Simulation summary

Formula & Space group & Functional & Electron band mass [m0] \\
\hline
NaBrI6 & R-3m & HSE06 & 0.21 \\